Within r2SCAN+rVV10, I4/mcm cobalt distannide (110)/P212121 barium metasilicate (001) (remark: this method failed a lab check: work of separation) is found to have a work of separation (WoS) of 0.736 J/m².
Within r2SCAN+rVV10, I4/mmm tungsten disilicide (110)/C2/m cobalt monogermanide (001) is found to have a work of separation (WoS) of 3.77 J/m², a d_min (film–substrate) of 2.13 Å and a contact potential difference (CPD) of 0.138 eV.